DFT results

Crystal & Space group & Case & Theory & Remark & Defect–dislocation binding energy at EF = EV + 0.16 eV, positive for attraction [eV] & Defect–dislocation binding energy at EF = EV + 1.11 eV, positive for attraction [eV] \\
\hline
Si & Fd-3m & interstitial O at the 30° Shockley partial, Burgers vector 1/6⟨112⟩, line along ⟨110⟩, glide plane (111), core structure: glide set, with its core atoms paired along the line, one defect per 15.4 Å of line & HSE06 on r2SCAN geometries & the same calculation in r2SCAN missed its lab check & 0.93 & 0.93 \\